DFT results

rSCAN predicts that C5 Ge3 Pb5 Sn3 (P3m1) has a density of states within about 0.4 eV of the Fermi energy of 0.281 states/eV per atom.
revPBE gives As2 Au1 Mn2 Ni1 (R3m) a density of states within about 0.2 eV of the Fermi energy of 0.236 states/eV per atom, a spin polarization around the Fermi energy of 69.17 % and a largest atomic spin magnetic moment of 3.955 μB.